First-principles data

bare (0001) face of beta-Si₃N₄, surface Si atom (bonded to 3 N, and to C of the adsorbate; 0.1 Å below the adsorbate-free surface's top heavy atom) beside the adsorbed product of the step AlMe2(OiPr) → AlMe(OiPr)* + Me*, 0.67 nm⁻² coverage / HSE06 ΔSCF on r2SCAN+rVV10 geometries (remark: its lab check passed, but had no case like this; the surface is metastable, as it has a lower form; the product may have lower forms) / Si 2p3/2 core-level binding energy (CLBE, from the surface's pre-adsorption vacuum level, aligned to one measured peak) 106.63 eV / binding energy offset of the silicon 2p3/2 photoemission peak from the substrate's own peak -0.18 eV
bare monoclinic HfO2(-111), Si atom (in SiH3; bonded to 3 H, and to O of the surface) of reacted SiH3Cl (split into SiH3 (on O) and Cl (on Hf)), coverage 0.76 per nm² / PBEsol ΔSCF on r2SCAN+rVV10 geometries (remark: its lab check passed, but had no case like this; other products may be lower) / Si 2p3/2 core-level binding energy (CLBE, from the surface's pre-adsorption vacuum level, aligned to one measured peak) 106.48 eV
α-quartz SiO2(0001) with 9.7 geminal silanols per nm², surface Si atom (bonded to 4 O, and to C of the adsorbate; 0.9 Å below the adsorbate-free surface's top heavy atom) beside intact adsorbed CH2, coverage 0.70 per nm² / r2SCAN ΔSCF on r2SCAN+rVV10 geometries (remark: its lab check passed, but had no case like this; at best metastable, as a reacted form is lower) / Si 2p3/2 core-level binding energy (CLBE, from the surface's pre-adsorption vacuum level, aligned to one measured peak) 108.01 eV / binding energy offset of the silicon 2p3/2 photoemission peak from the substrate's own peak -0.68 eV / initial-state contribution to the Si 2p3/2 core-level shift relative to the substrate peak -0.54 eV / Si 2p3/2 final-state shift vs. the substrate line -0.14 eV
unpassivated Si(111) surface in the 2×2 adatom–rest-atom structure, surface Si atom (bonded to 3 Si, and to C of the adsorbate; 0.3 Å above the adsorbate-free surface's top heavy atom) beside reacted AlMe2Cl (split into CH3AlCl (on Si) and CH3 (on Si)), 0.65 nm⁻² coverage / r2SCAN ΔSCF on r2SCAN+rVV10 geometries (remark: its lab check passed, but had no case like this; the real surface's full reconstruction is left out; other products may be lower) / Si 2p3/2 core-level binding energy (CLBE, from the surface's pre-adsorption vacuum level, aligned to one measured peak) 104.51 eV / binding energy offset of the silicon 2p3/2 photoemission peak from the substrate's own peak 0.43 eV / initial-state contribution to the Si 2p3/2 core-level shift relative to the substrate peak 0.49 eV / Si 2p3/2 final-state shift vs. the substrate line -0.06 eV